First-principles data

compound	space group	system	theory	remark	result
BiS₂Sc₃Te₄	R3m	-	LDA	doubtful: it includes the strain energy of another functional's geometry	formation energy -1.08 eV per atom
S₂SeTeZn₄	Pmm2	-	r2SCAN+rVV10	-	mean distance from S to its 4 nearest neighbours 2.411 Å
YAg2Al	P63/mmc	on the lattice of YPd2Al	r2SCAN	-	phonon-limited resistivity at 300 K 19.4 μΩ cm
CsS₂Sc	R-3m	-	PBEsol	-	electron effective mass 0.49 electron masses